Calculated properties

Q: What does r2SCAN meta-GGA give for tetragonal AlRh$_5$Sc$_2$B$_2$ (P4/mbm, tetragonal)?
A: The reflectance (450 nm) is 43 %, the reflectance (550 nm) is 49 %, the reflectance (633 nm) is 49 % and the reflectance (650 nm) is 49 %.

Task: estimate the r2SCAN meta-GGA result for monoclinic RuMo (C2/m, monoclinic).
Answer: reflectance (450 nm) 64 %, reflectance (550 nm) 65 %, reflectance (633 nm) 67 % and reflectance (650 nm) 67 %

Q: What does r2SCAN meta-GGA give for hexagonal Sn$_3$IrLa$_3$Ge$_2$ (P$\bar{6}$2m, hexagonal)?
A: The reflectance (450 nm) is 52 %, the reflectance (550 nm) is 53 %, the reflectance (633 nm) is 47 % and the reflectance (650 nm) is 47 %.

Task: estimate the r2SCAN meta-GGA result for rhombohedral Bi$_2$AuPd$_3$Sb$_6$ (R$\bar{3}$, rhombohedral).
Answer: reflectance (450 nm) 66 %, reflectance (550 nm) 64 %, reflectance (633 nm) 63 % and reflectance (650 nm) 63 %

Task: estimate the r2SCAN meta-GGA result for tetragonal GaCoLaN (P4/nmm, tetragonal).
Answer: reflectance (450 nm) 37 %, reflectance (550 nm) 45 %, reflectance (633 nm) 48 % and reflectance (650 nm) 49 %

Task: estimate the r2SCAN meta-GGA result for monoclinic Zr$_3$CSe$_3$ (P2$_1$/m, monoclinic).
Answer: reflectance (450 nm) 33 %, reflectance (550 nm) 36 %, reflectance (633 nm) 41 % and reflectance (650 nm) 41 %

Task: estimate the r2SCAN+rVV10 result for hexagonal PtSrSb (P6$_3$/mmc, hexagonal).
Answer: reflectance (450 nm) 37 %, reflectance (550 nm) 44 %, reflectance (633 nm) 55 % and reflectance (650 nm) 55 %

Q: What does r2SCAN meta-GGA give for tetragonal Ga$_4$Ir$_3$Rh (P4/mmm, tetragonal)?
A: The reflectance (450 nm) is 47 %, the reflectance (550 nm) is 46 %, the reflectance (633 nm) is 48 % and the reflectance (650 nm) is 48 %.

Task: estimate the r2SCAN meta-GGA result for tetragonal RhV$_2$Ti$_2$ (I4/mmm, tetragonal).
Answer: reflectance (450 nm) 51 %, reflectance (550 nm) 56 %, reflectance (633 nm) 61 % and reflectance (650 nm) 62 %

Task: estimate the r2SCAN+rVV10 result for rhombohedral Sn$_4$BaSb$_2$ (R$\bar{3}$m, rhombohedral).
Answer: reflectance (450 nm) 62 %, reflectance (550 nm) 64 %, reflectance (633 nm) 66 % and reflectance (650 nm) 66 %

Q: What does r2SCAN meta-GGA give for tetragonal Pd$_3$Ca$_2$GeSi$_4$ (P$\bar{4}$m2, tetragonal)?
A: The reflectance (450 nm) is 47 %, the reflectance (550 nm) is 53 %, the reflectance (633 nm) is 57 % and the reflectance (650 nm) is 56 %.

Q: What does r2SCAN meta-GGA give for orthorhombic AlZnNb (Amm2, orthorhombic)?
A: The reflectance (450 nm) is 51 %, the reflectance (550 nm) is 56 %, the reflectance (633 nm) is 55 % and the reflectance (650 nm) is 55 %.

Q: What does r2SCAN meta-GGA give for Yb3Pd2Ga9 (Immm)?
A: The reflectance (450 nm) is 56 %, the reflectance (550 nm) is 60 %, the reflectance (633 nm) is 59 % and the reflectance (650 nm) is 58 %.

Task: estimate the r2SCAN meta-GGA result for tetragonal GaCu$_3$Sr$_2$Ge$_4$ (P$\bar{4}$m2, tetragonal).
Answer: reflectance (450 nm) 49 %, reflectance (550 nm) 46 %, reflectance (633 nm) 45 % and reflectance (650 nm) 45 %

Task: estimate the r2SCAN meta-GGA result for tetragonal AuPd$_6$Nb (P4/mmm, tetragonal).
Answer: reflectance (450 nm) 62 %, reflectance (550 nm) 66 %, reflectance (633 nm) 68 % and reflectance (650 nm) 68 %

Q: What does r2SCAN meta-GGA give for hexagonal SnCoSc$_3$ (P6$_3$/mmc, hexagonal)?
A: The reflectance (450 nm) is 56 %, the reflectance (550 nm) is 53 %, the reflectance (633 nm) is 52 % and the reflectance (650 nm) is 53 %.

Q: What does r2SCAN+rVV10 give for MnGeAsO (P4/nmm)?
A: The reflectance (450 nm) is 34 %, the reflectance (550 nm) is 34 %, the reflectance (633 nm) is 32 % and the reflectance (650 nm) is 32 %.

Task: estimate the r2SCAN meta-GGA result for TbCu2Ge2 (I4/mmm).
Answer: reflectance (450 nm) 49 %, reflectance (550 nm) 47 %, reflectance (633 nm) 51 % and reflectance (650 nm) 52 %

Task: estimate the r2SCAN meta-GGA result for orthorhombic PtIr$_2$Ca$_2$ (Immm, orthorhombic).
Answer: reflectance (450 nm) 46 %, reflectance (550 nm) 44 %, reflectance (633 nm) 47 % and reflectance (650 nm) 48 %

Q: What does r2SCAN meta-GGA give for orthorhombic AlZn$_3$Cu$_2$ (Fddd, orthorhombic)?
A: The reflectance (450 nm) is 74 %, the reflectance (550 nm) is 76 %, the reflectance (633 nm) is 75 % and the reflectance (650 nm) is 75 %.

Task: estimate the r2SCAN meta-GGA result for orthorhombic SnCu$_2$Ca$_2$ (Immm, orthorhombic).
Answer: reflectance (450 nm) 50 %, reflectance (550 nm) 60 %, reflectance (633 nm) 66 % and reflectance (650 nm) 67 %

Task: estimate the r2SCAN meta-GGA result for tetragonal AlGaNi$_2$ (P4/mmm, tetragonal).
Answer: reflectance (450 nm) 47 %, reflectance (550 nm) 36 %, reflectance (633 nm) 34 % and reflectance (650 nm) 34 %

Q: What does r2SCAN meta-GGA give for rhombohedral Rh$_8$Y$_3$Ca (R3m, rhombohedral)?
A: The reflectance (450 nm) is 59 %, the reflectance (550 nm) is 61 %, the reflectance (633 nm) is 71 % and the reflectance (650 nm) is 72 %.

Task: estimate the r2SCAN meta-GGA result for orthorhombic Pt$_2$Sr$_3$Si$_2$ (Immm, orthorhombic).
Answer: reflectance (450 nm) 54 %, reflectance (550 nm) 55 %, reflectance (633 nm) 58 % and reflectance (650 nm) 59 %

Q: What does r2SCAN meta-GGA give for hexagonal Zr$_6$BAs$_2$ (P$\bar{6}$2m, hexagonal)?
A: The reflectance (450 nm) is 41 %, the reflectance (550 nm) is 59 %, the reflectance (633 nm) is 58 % and the reflectance (650 nm) is 58 %.

Q: What does r2SCAN meta-GGA give for orthorhombic AlAu$_5$Pd$_6$ (Immm, orthorhombic)?
A: The reflectance (450 nm) is 54 %, the reflectance (550 nm) is 59 %, the reflectance (633 nm) is 63 % and the reflectance (650 nm) is 63 %.

Q: What does r2SCAN meta-GGA give for tetragonal Ga$_8$Ni$_4$Y (I4/mmm, tetragonal)?
A: The reflectance (450 nm) is 50 %, the reflectance (550 nm) is 52 %, the reflectance (633 nm) is 52 % and the reflectance (650 nm) is 52 %.

Q: What does r2SCAN+rVV10 give for orthorhombic LaCaSb$_4$ (Cmmm, orthorhombic)?
A: The reflectance (450 nm) is 48 %, the reflectance (550 nm) is 58 %, the reflectance (633 nm) is 61 % and the reflectance (650 nm) is 62 %.

Q: What does r2SCAN meta-GGA give for tetragonal Au$_2$CuMg (P4/mmm, tetragonal)?
A: The reflectance (450 nm) is 69 %, the reflectance (550 nm) is 69 %, the reflectance (633 nm) is 77 % and the reflectance (650 nm) is 80 %.

Task: estimate the r2SCAN meta-GGA result for cubic HfSc$_7$ (Fm$\bar{3}$m, cubic).
Answer: reflectance (450 nm) 43 %, reflectance (550 nm) 50 %, reflectance (633 nm) 55 % and reflectance (650 nm) 56 %

Q: What does r2SCAN meta-GGA give for tetragonal AgNi$_3$Sr$_2$Sb$_4$ (P$\bar{4}$m2, tetragonal)?
A: The reflectance (450 nm) is 37 %, the reflectance (550 nm) is 29 %, the reflectance (633 nm) is 41 % and the reflectance (650 nm) is 45 %.

Task: estimate the r2SCAN meta-GGA result for cubic InCu$_4$Ca (F$\bar{4}$3m, cubic).
Answer: reflectance (450 nm) 63 %, reflectance (550 nm) 64 %, reflectance (633 nm) 66 % and reflectance (650 nm) 66 %